Simulation summary

InAl₅N₅As in P3m1, #156, neutral N vacancy defect (site 2 of 5), 36-atom cell by TM => D(E) averaged from about 0.4 eV below to about 0.4 eV above EF 0.207 states/eV per atom